First-principles data

Task: estimate the v2-sregTM result for Ca2Sc3O6 in C2/m.
Answer: average DOS within approximately ±0.4 eV of the Fermi level 0.258 states/eV per atom

Task: estimate the hybrid DFT (HSE06) result for rhombohedral Au6In5Bi in #155.
Answer: average DOS within approximately ±0.4 eV of the Fermi level 0.315 states/eV per atom